Simulation summary

With PET-OMAD-S (machine-learned potential), we obtain for Zr5Mo2 (space group I4/mmm) a formation enthalpy of 0.0 eV/atom.
With DFT-HSE06, we obtain for Nb3WO8 (space group Pm-3m) (+2.4% uniaxial deformation along [111], cell otherwise fixed) a minimum optical phonon frequency ω_min at the Γ point (imaginary modes negative) of -457.8 cm-1.
With DFT-HSE06, we obtain for Li2MoOF5 (space group Cm) a largest single-site spin moment (m_max) of 0.532 μB.
With DFT-PBEsol, we obtain for Ni4AgAl5 (space group P4/mmm) a formation enthalpy of -0.6 eV/atom.
With DFT-r2SCAN, we obtain for Rb2PdF2Br2 (space group Pmm2) a calculated density of 4.066 g/cc, a mean nearest-neighbour (NN) spacing of 2.398 Å, a unit-cell edge length a of 4.001 Å, a lattice parameter b of 6.986 Å, a cell parameter along the c axis of 6.943 Å and an average Br-site bond length (first coordination sphere) of 2.392 Å.
Calculations on Ga2AlNSb2 (space group Imm2) with DFT-r2SCAN yield a formation enthalpy of -0.2 eV/atom.
Calculations on Ga3Al2N5 (space group I-4m2) (under an applied pressure of 4 GPa) with DFT-r2SCAN (remark: without LO-TO splitting) yield a top zone-centre optical mode of 818 cm-1.
With DFT-r2SCAN, we obtain for stannite Cu2CdGeTe4 a second-order elastic constant C33 of 68.93 GPa, a second-order elastic constant C44 of 30.51 GPa, a Poisson's ratio (Hill) of 0.309, an isotropic aggregate VP of 3.704 km/s, a vt (polycrystal) of 1.947 km/s and an elastic Debye temperature θD of 211.8 K.